Computed values

With DD-RSH-CAM, we obtain for the B$_{\mathrm{Ge}}$ defect in rhombohedral germanium monotelluride (remark: this method missed its lab check) an upper limit of the stable charge-state range of 1 e.
Calculations on the initial uptake of bis(tert-butylimido)bis(dimethylamido)molybdenum after the inhibitor ethanol (100 Pa; a full layer wherever it stays) on bare TiN(100) against amorphous SiO$_2$ terminated by 4.1 OH per nm² (precursor at 10 Pa) with transition-state theory on optB88-vdW//r2SCAN+rVV10 (no better than guessing on published processes) (remark: r2SCAN+rVV10 missed its lab check on sticking probabilities; first steps on ideal surfaces, not a film's selectivity; one patch of a glass that a learned potential made; the slab has a lower form; this approach missed its lab check on selectivity; uptake on SiO2 may be too high; uptake on TiN(100) may be too low) yield a log₁₀ of the uptake selectivity ratio, TiN(100) over SiO$_2$, at 150 °C of -50.9, a log₁₀ of the uptake selectivity ratio, TiN(100) over SiO$_2$, at 250 °C of -43.3 and a log₁₀ of the uptake selectivity ratio, TiN(100) over SiO$_2$, at 350 °C of -38.1.
With LDA on r2SCAN+rVV10 geometries, we obtain for a free-standing (101) film of 6 cation layers cut from polar orthorhombic (Pmn21) HfO2 (indexed on a 3.4 × 5.1 × 3.8 Å cell, with 1 × (OH⁻ added on the positive face and H⁺ added on the negative face) per 26 Å² cell, faces named by its polarization as cut) (remark: not checked against measurements; the film left that phase as it relaxed, and what it became depends on the search; sensitive to the arrangement of H) a vacuum level offset ΔE$_{vac}$ (positive polar face minus negative polar face) of 0.40 eV.
With r2SCAN on r2SCAN+rVV10 geometries, we obtain for an F atom (bonded to Ta; F-Ta 1.88 Å; one of 4 alike) of intact adsorbed TaF5 on adsorbate-free Cu(111) (coverage 1.14 per nm²) a Q$_{Bader}$ of F (ground state) of -0.66 e, a Bader charge on F in the core-hole state, including the charge of the hole of 0.00 e and an extra electrons in the adsorbate's Bader volumes with the core hole relative to the ground state (overestimate of charge transfer) of 0.57.
Calculations on an isolated pair of neutral Al and Co atoms (lowest electronic state found, relative to the separate atoms) with scalar-relativistic r2SCAN (remark: not checked against measurements) yield an interaction energy at a separation of 0.45 Å of 950.5 eV, an interaction energy at a separation of 0.5 Å of 700.0 eV, an interaction energy at a separation of 0.6 Å of 403.8 eV and an interaction energy at a separation of 0.7 Å of 245.6 eV.
With HSE06 (relaxed in HSE06), we obtain for a substitutional nitrogen impurity (N_O) in an amorphous oxide of In and Ga in the atomic ratio 1:1 (at an O site originally bonded to Ga at 1.83 Å, In at 2.09 Å, In at 2.10 Å) (remark: a learned potential made the glass; not checked against measurements, and a related check on crystals missed; one site in one model) a charge-state transition level (0/1-) under the CBM of 0.44 eV and an acceptor ionization energy (0/1-) of 2.11 eV.
Calculations on a Ga atom (bonded to 4 O; 3.33 Å from the defect) at interstitial H (charge -1; as H on metal; nearest metals In at 1.9 Å, In at 2.0 Å, Zn at 3.3 Å, Zn at 3.3 Å and Ga at 3.3 Å) in InGaZnO$_4$ (amorphous) with r2SCAN (remark: such values missed their lab check; a learned potential made the glass; usually not the lowest form at this charge) yield a ⁷¹Ga quadrupolar coupling constant C_Q of 21.1 MHz and an EFG asymmetry parameter η of 0.72.
Calculations on the (10$\bar{1}$5) twin in WC-type MoP with r2SCAN (remark: not checked against measurements; a lower structure may exist) yield a separation energy of 3.46 J/m2.
Calculations on La in place of Hf at the 180° domain wall on (100) in polar orthorhombic (Pca21) Hf0.5Zr0.5O2 (with the tetragonal pattern reversed and the polar layers in register, cations ordered in planes that alternate along c, charge -1, defect at (0, 0, 0) of the non-polar parent's cell, one defect per 51 Å² of wall) with LDA on r2SCAN+rVV10 geometries (remark: not checked against measurements; the wall slides freely from some places; uncorrected for its images' field, which can attract the wall) yield a defect–domain-wall binding energy (positive = attractive) of 0.365 eV.
With HSE06 (partly with r2SCAN force constants) + T-matrix, we obtain for the F$_{\mathrm{C}}$ defect in 3C-carborundum (charge +3) (remark: not checked against measurements; the defect's scattering is probably a little low; a weak resonance can come from the cell's size; rough, as a distortion around the defect is nearly unstable) a resonant frequency of phonon–defect scattering of 3.6 THz.
Calculations on a pair of neutral Sb and La atoms in vacuum (lowest electronic state found, relative to the separate atoms) with scalar-relativistic CCSD(T) (remark: not checked against measurements) yield an interaction energy at a separation of 0.45 Å of 5120.5 eV, an interaction energy at a separation of 0.5 Å of 3752.1 eV, an interaction energy at a separation of 0.6 Å of 2062.9 eV, an interaction energy at a separation of 0.7 Å of 1237.3 eV, an interaction energy at a separation of 0.8 Å of 783.1 eV and an interaction energy at a separation of 1 Å of 324.8 eV.
With rev-vdW-DF2, we obtain for the elementary step SiCl$_3$N(CH$_3$)$_2$* → N(CH$_3$)$_2$* + SiCl$_3$* on NiSi(111) with mixed Ni/Si termination (remark: not checked against measurements) a reaction energy relative to isolated adsorbed species, without coadsorbate interactions of -1.07 eV.
With transition-state theory on rev-vdW-DF2//r2SCAN+rVV10, we obtain for the reaction triazole → C2H2N3* + H* (by N-H scission; triazole = 1,2,4-triazole) on clean tungsten (110) surface (1.13 nm² cell, gas at 10 Pa) (remark: this method missed its lab check on sticking probabilities; with estimated vibrations) a common logarithm of the net per-site reaction rate in s⁻¹ at 150 °C, competition from other reactions ignored of 1.2, a common logarithm of the net per-site reaction rate in s⁻¹ at 250 °C, competition from other reactions ignored of 3.7, a common logarithm of the net per-site reaction rate in s⁻¹ at 350 °C, competition from other reactions ignored of 4.4 and a common logarithm of the net per-site reaction rate in s⁻¹ at 450 °C, competition from other reactions ignored of 4.4.
With PBEsol on HSE06 geometries, we obtain for Zn on Ga's site in beta-Ga2O3 in C2/m (charge 0, spin 1/2, on the Ga site with 4 O at a mean 1.84 Å, about Cs symmetry, nucleus: Ga with 6 O at 1.92 to 2.08 Å, 2.05 Å from the atom with the most spin, mean of 2 alike) (remark: the isotropic part lacks core polarization) an isotropic hf interaction constant a of ⁶⁹Ga of -49.7 MHz and a Ga-69 dipolar hyperfine constant A$_{dip}$ (A∥ = A$_{iso}$ + 2A_dip) of -0.60 MHz.
Calculations on aqueous [Ga(C6H4O2)(H2O)4]⁺ (octahedral, singlet, ligand bound by 2 phenolic O; ligand, in any protonation state: catecholate) with ωB97M-V/SMD//B3LYP-D4 with 12 explicit outer waters yield a total IAO charge of the explicit outer hydration shell of 0.36 e.
Calculations on wz-ZnO with a cation-site Sr concentration of 25% (stress-free, one quasi-random Zn36Sr12O48 cell, uniform polarization reversal through the layered hexagonal structure) with LDA (remark: not checked against measurements) yield a switching barrier E$_b$ of 144.4 meV per formula unit, a total energy change on polarization reversal with the dopant configuration frozen of 10.4 meV per formula unit and a ferroelectric polarization P$_s$ along c, half of the total reversal 2P_s of 74.2 μC/cm2.
Calculations on the aqueous oxidation of the Si-Si bond of SiF-Si across the dimer of a nine-atom cage cut from Si(100) and capped with H (a cluster model of silicon) by peracetic acid (3 further explicit waters, etchant at 1 mol/L, multistep oxidation) with LC-ωPBE-D3(BJ)/SMD//B3LYP-D4 (remark: this method missed its lab check) yield a ΔG of the reactant complex vs. separated reactants (25 °C) of 23.5 kJ mol⁻¹, a ΔG at 25 °C from the separated reactants to the first transition state (Si–O bond formation with hydrogen transfer) of 70.3 kJ mol⁻¹, a ΔG$_{IM}$ relative to the sum of the isolated reactants (adduct intermediate, T = 25 °C) of 69.4 kJ mol⁻¹, a ΔG‡ of TS2 measured from the separated reactants at 25 °C (Si–O formation with Si–Si and O–O scission and 2 H transfers) of 83.9 kJ mol⁻¹ and a Gibbs free energy of the product complex relative to the separated reactants at 25 °C of -486.0 kJ mol⁻¹.
Calculations on gaseous CuCp(OH) (name: (cyclopentadienyl)(hydroxo)copper) with ωB97M-V without VV10//ωB97X-D3(BJ) yield an electric dipole moment of 2.52 D.
With LAK on r2SCAN geometries, we obtain for a Zn atom (bonded to 4 O; 2.22 Å from the defect) at an O vacancy (charge 0; the missing O was bonded to 2 In and 2 Zn; nearest metals In at 1.7 Å, Zn at 2.2 Å, In at 2.4 Å, Zn at 2.6 Å and Zn at 3.3 Å) in amorphous indium zinc oxide with an atomic In:Zn ratio of 2:1 (remark: such values missed their lab check; a learned potential made the glass) a ⁶⁷Zn C_Q of 17.4 MHz.
Calculations on a Zn atom (bonded to 5 O; 3.87 Å from the defect) at interstitial H (charge -1; as a hydroxyl; nearest metals Zn at 2.3 Å, Zn at 2.3 Å, Ga at 2.5 Å, Ga at 2.8 Å and In at 3.0 Å) in amorphous phase of In-Ga-Zn-O with 1:1:2 cation stoichiometry with r2SCAN (remark: not checked against measurements; a learned potential made the glass; metals trap two of the electrons, and in HSE06 such forms are almost never as stable as charge +1; without the cell's charged background, about 0.2 eV higher per unit of positive charge; with the core hole its sign may differ) yield a Zn 1s binding energy shift without final-state effects, relative to the Zn average in the defect-free film of -0.27 eV and an initial-state zinc 1s core-electron binding energy minus that of the same atom without the defect of -0.16 eV.
With RPBE//r2SCAN+rVV10, we obtain for the removal of one surface atom as Ru(g) on Ru(10$\bar{1}$0) slab, initially bare, with O surface coverage of 1.1 atoms per square nanometre (0.92 nm² cell) (remark: not checked against measurements; an upper bound; its electronic state is in doubt; r2SCAN+rVV10's magnetism here may be an artefact) a removal energy at the easiest site found, with any ligands taken from the surface of 6.94 eV.
Calculations on a pair of neutral F and Os atoms in vacuum (lowest electronic state found, relative to the separate atoms) with scalar-relativistic MP2 (remark: not checked against measurements; lacks spin-orbit coupling, which matters here) yield an interaction energy at a separation of 0.8 Å of 167.6 eV, an interaction energy at a separation of 0.9 Å of 97.35 eV, an interaction energy at a separation of 1 Å of 56.73 eV, an interaction energy at a separation of 1.1 Å of 31.96 eV, an interaction energy at a separation of 1.2 Å of 16.74 eV and an interaction energy at a separation of 1.3 Å of 7.583 eV.
Calculations on the N$_{\mathrm{i}}$ defect in orthorhombic rhodium monosilicide in Pnma (under 1 bar each of NH3 and H2, if no compound forms) with r2SCAN+rVV10 on rescaled r2SCAN geometries (remark: not checked against measurements) yield a log10 of the nitrogen solubility (atoms per host atom) at 100 °C of -35.3, a log10 of the nitrogen solubility (atoms per host atom) at 400 °C of -19.2 and a log10 of the nitrogen solubility (atoms per host atom) at 800 °C of -11.6.
Calculations on oxygen vacancy near the a-SiO$_2$/a-InGaZnO$_4$ interface (model 2) (5.7 Å into the amorphous SiO2 from interface 2, at a site bonded to 2 Si) with HSE06 (remark: one site in one model) yield a total spin magnetization in charge state +2 of 0.00 μB and a shortest Si···Si separation across the vacancy, charge state +2 of 4.28 Å.
Calculations on the reaction H$_2$O$_2$ + Ge(OH)$_3$(OGeF$_3$) → GeF$_3$(OOH) + Ge(OH)$_4$ in aqueous solution (undissociated molecules at 1 mol/L in pure water, no explicit solvent) with PBE0-D3(BJ)/SMD//B3LYP-D4 (remark: checked against only a few measurements) yield a ΔG$_{rxn}$ at 25 °C of 24.5 kJ mol⁻¹.
With DD-PBE0 on r2SCAN geometries, we obtain for an extra Al atom in fluorosilicate glass (SiOF) with 7% F (charge +1, Fermi level at mid-gap, mean over cells' lowest sites) (remark: not checked against measurements; the glass is a bond-switching model) an E$_{sol}$ (ref. free Al atom) of -2.64 eV.
Calculations on a pair of neutral He and Si atoms in vacuum (lowest electronic state found) with scalar-relativistic r2SCAN yield an E(next) − E(lowest) for the electron configurations found at R = 0.05 Å of 0.99 eV, an E(next) − E(lowest) for the electron configurations found at R = 2.2 Å of 0.63 eV, an E(next) − E(lowest) for the electron configurations found at R = 2.4 Å of 0.39 eV and an E(next) − E(lowest) for the electron configurations found at R = 2.6 Å of 0.24 eV.
Calculations on H on O's site in rhombohedral LaAlO3 in R-3c with r2SCAN yield a Bader charge on H for defect charge state q = +1 of -0.76 e.
Calculations on hexagonal AlNiZr in P$\bar{6}$2m (r2SCAN structure) with PBEsol + Boltzmann transport with a constant mean free path (remark: the same calculation in r2SCAN missed its lab check; so anisotropic that a polycrystal's value can lie far from the mean) yield an ordinary Hall effect (OHE) coefficient in a weak a-axis magnetic field at 295 K (negative for electrons) of -1.02 ×10⁻¹⁰ m³/C, a R$_H$ (ordinary, B → 0, B ∥ c, T = 295 K, negative if electron-like) of 53.0 ×10⁻¹⁰ m³/C and an ordinary ⟨R$_H$⟩ (295 K, B → 0, orientation average) of 17.0 ×10⁻¹⁰ m³/C.
With r2SCAN, we obtain for Mo diffusing interstitially in hexagonal tungsten monocarbide in P$\bar{6}$m2 a QTAIM (Bader) net atomic charge of Mo at the saddle point of 0.24 e, a μ(Mo) at the transition state of 0.0 μB, a defect relaxation volume in the saddle-point configuration of 23.9 Å^3, a closest Mo-C contact in the saddle-point configuration of 1.90 Å and a closest Mo-W contact in the saddle-point configuration of 2.35 Å.
With r2SCAN+rVV10, we obtain for the reaction [C8H17S]* + MoCl5 → Cl* + [C8H17S]MoCl4* at a full inhibitor layer of 1-octanethiol (bound by OctSH → C8H17S* + ½ H2; 5.9 per nm²) on clean molybdenum (110) surface (1.54 nm² cell) (remark: not checked against measurements; the top may be a constrained point on the way into the layer) an apparent barrier (transition state vs. separated reactants) of 1.34 eV.
With CCSD(T)//ωB97X-D3(BJ), we obtain for the gas-phase dissociation BH2(tBu) → BH(tBu) + H (remark: not checked against measurements) a bond dissociation energy (BDE) at 0 K of 4.45 eV.